Computed values

* In2PAs in R3m, Si substituting for In (next to 4 As), 25% Si: r2SCAN meta-GGA (remark: doubtful) cell spin magnetic moment 0.049 Bohr magnetons, largest single-site spin moment (m_max) 0.015 Bohr magnetons